Simulation summary

Calculations on W5SrSi3 (P4mm) with r2SCAN yield an E_f of -0.05 eV per atom.

With r2SCAN, we obtain for VAlO4 (P2/c) an ion-clamped dielectric constant (r²SCAN) of 6.27.

With r2SCAN+rVV10, we obtain for TaO5N (P21/c) an E_f of -1.67 eV per atom.

Calculations on Pd5Co4 (I4/mmm) (j: 0.44, double counting: fixed, bands: r2scan, kelvin: 600) with r2SCAN+DMFT at 600 K with J = 0.44 eV and a fixed double counting, paramagnetic yield a calculated paramagnetic-phase band gap from dynamical mean-field theory of 0.0 eV, a largest dynamically screened local magnetic moment along a single axis in the paramagnetic phase (DMFT) of 1.00 μ_B and a largest equal-time local moment along one axis in DMFT of 1.60 μ_B.

Calculations on MnHfB2O6 (R-3) with r2SCAN+U yield an E_f of -2.94 eV per atom.

Calculations on Cr3SrO4 (Pm-3n) with r2SCAN+U yield a total magnetic moment per atom of 0.00 Bohr magnetons per atom.

Calculations on CdAg2GeO4 (P4/nbm) with r2SCAN yield a volume per atom of 13.8 A^3/atom.

With r2SCAN, we obtain for Sr2SeO5 (C2/m) (nonmagnetic calculation) a volume per atom of 12.8 A^3/atom.

With r2SCAN, we obtain for CuNd2BaO5 (P4/mbm) (remark: 4f moments left out; the magnetic order is undecided) a maximum local moment m_max of 0.61 μ_B, a μ0M of 0.09 T and an energy of the lowest non-ferromagnetic order relative to the ferromagnetic state of 0.0 meV per magnetic atom.

With r2SCAN, we obtain for ZnMg3O4 (Pm-3m) an incompressibility of 173 GPa.

Calculations on Ga2Zr5Sb2 (Cmce) with r2SCAN yield an E_f of -0.79 eV per atom.

Calculations on Os2MnB (R3m) with r2SCAN yield a total magnetic moment per atom of 0.00 Bohr magnetons per atom.